DFT results

DFT-PBEsol gives GeAs2Te5 (Pnma) an atomic volume of 36.6 Å3/atom. DFT-r2SCAN gives KTiON (I2_12_12_1) a modulus of elasticity in shear of 27 GPa and an E of 71 GPa.